Crystal, Method, "p-type PF_max (best axis, 600 K, τ = 10 fs) [μW/(cm K²)]", Transport effective mass of electrons for n = 10²⁰ cm⁻³ at 600 K [m_0], "Hole conductivity effective mass m*_c (p = 10²⁰ cm⁻³, T = 600 K) [m_0]", two-signed thermopower at 600 K [uV/K], "Complexity factor (n-type, 10²⁰ carriers/cm³, 600 K)"
kesterite Cu2ZnGeTe4, DFT (r2SCAN), 12.9, 0.36, 0.49, 0, 1.6